First-principles data

[RPBE-D3//r²SCAN+rVV10] Si(OEt)4 adsorbed on bare monoclinic HfO2(001), coverage 0.95 per nm², reacted: split into SiC6H15O3 (on Hf and O) and C2H5O (on Hf), 1 Si-O bond opened (remark: not checked against measurements; the surface is metastable, as it has a lower form; other products may be lower): adsorption energy of the reacted state relative to the gas-phase molecule (negative if exothermic) = -3.31 eV